compound, symmetry, case, method, remark, result
BaLaZrTiN5, I4/mmm, -, WC, doubtful: it includes the strain energy of another functional's geometry, energy of formation -1.50 eV per atom
CrIn2Se4, Imma, "neutral In-on-Se antisite defect (next to 2 Cr and 2 In), 28-atom host supercell", DFT-r2SCAN, -, mean outward shift of the defect site's first shell of neighbours 0.136 Å; largest shift of a host atom 0.260 Å